- hydroxylated hexagonal La2O3(0001), with 10.0 OH per nm², band of the antisymmetric Si-C stretch of CH3 bonded to Si (mixed with the rock of CH3 bonded to Si; 2 modes per cell) at the reacting site after the step O-H* + SiMe3(NMe2) → O-SiMe3* + HNMe2, 1.2 nm² cell: rev-vdW-DF2 (remark: not checked against measurements; one of several forms of this termination; the product may have lower forms) infrared band strength per cell for out-of-plane polarisation 0.2 km/mol
- OH/H-terminated Si(100)-(2×1) (one of each per dimer, all OH on the same side of the dimer row), band of the symmetric Si-C stretch of CH3 bonded to Si (mixed with the symmetric Si-O stretch of O bonded to two Si; one mode per cell) at the reacting site after the step O-H* + SiMe3(NMe2) → O-SiMe3* + HNMe2, A_cell = 1.2 nm²: PBEsol (remark: not checked against measurements; the product may have lower forms; rough, from few k-points) IIR per cell (in-plane, x + y) 2.8 km/mol
- hydroxylated α-Al2O3(0001) surface with 15.3 bridging OH groups per nm², band of the bend of OH bonded to two Al and Ru (mixed with the bend of OH bonded to two Al; the highest in wavenumber of 3 such; one mode per cell) at the reacting site after the step O-H* + RuCp2 → O-Ru(C5H5)* + CpH, A_cell = 1.4 nm²: PBEsol (remark: not checked against measurements; the product may have lower forms) infrared band strength per cell for out-of-plane polarisation 16 km/mol
- a-SiO2 (4.1 OH/nm²), band of the antisymmetric Si-O stretch of O bonded to Mo and Si (one mode per cell) at the reacting site after the step O-H* + (O)2MoCl3* → (O)3MoCl2* + HCl (earlier: MoCl5 binds at O-H and loses Cl as HCl, then the grafted group loses Cl as HCl to another O-H), A_cell = 1.5 nm²: r²SCAN+rVV10 (remark: not checked against measurements; one small patch, and a learned potential made the glass; the product may have lower forms) infrared band strength per cell for out-of-plane polarisation 2.0 km/mol
- Ru(0001), with a quarter layer of O in hcp hollows (2×2), band of the antisymmetric deformation of CH3 bonded to three Ru (the lower in wavenumber of 2 such; one mode per cell) at the reacting site after the step AlMe3 → AlMe2* + Me*, 1.0 nm² cell: r²SCAN+rVV10 (remark: not checked against measurements; the product may have lower forms) infrared band strength per cell for out-of-plane polarisation 0.0 km/mol
- hydroxylated monoclinic HfO2(-111), with 2.3 terminal OH and 2.3 bridging OH per nm², band of the antisymmetric Ru-C stretch of CH bonded to two C and Ru (one mode per cell) at the reacting site after the step O-H* + Ru(EtCp)(dmpd) → O-Ru(EtCp)* + Hdmpd (dmpd = 2,4-dimethylpentadienyl), 1.3 nm² cell: PBEsol (remark: not checked against measurements; the product may have lower forms) infrared band strength per cell for out-of-plane polarisation 0.3 km/mol
- a-Si3N4 with NH2 and NH surface densities of 4.3 and 4.3 nm⁻², band of the N-H stretch of NH bonded to Hf and Si (one mode per cell) at the reacting site after the step N-H* + HfCl4 → N-HfCl3* + HCl, A_cell = 1.2 nm²: r²SCAN+rVV10 (remark: not checked against measurements; one small patch, and a learned potential made the glass; the product may have lower forms) infrared band strength per cell for out-of-plane polarisation 1.6 km/mol
- amorphous InGaZnO4 with 6.9 OH per nm², band of the skeletal bend at Si bonded to four O (mixed with the skeletal bend at O bonded to C and Si; the lower in wavenumber of 2 such; 5 modes per cell) at the reacting site after the step O-H* + Si(OEt)4 → O-Si(OEt)3* + EtOH, 1.2 nm² cell: PBEsol (remark: not checked against measurements; one small patch, and a learned potential made the glass; the product may have lower forms; less sure, as it couples to atoms that were held) infrared band strength per cell for out-of-plane polarisation 11 km/mol